First-principles data

- K2Ti8O17 [C2/m]: DFT-r2SCAN energy separation ΔE to the next valence band 0.00 eV
- Hf₃Se₄ [C2/m]: DFT-r2SCAN unscreened free-electron (Drude) plasma energy 2.43 eV, minimum unscreened plasma energy over polarizations 1.47 eV, energy of the lowest-lying plasmon 2.10 eV, extent of the optically clear region above the plasmon energy 0.00 eV, total solar absorptance of an opaque surface 58 %, daylight transmittance of a 10 nm film 63 %
- ZnAu₅Mg [P4/mmm]: DFT-r2SCAN perceptual lightness L* 92, CIELAB red-green coordinate a* -2, colour coordinate b* 15, metric chroma C*ab 15
- KLiBe2F6 [C2/c]: DFT-r2SCAN effective mass of electrons 0.63 m₀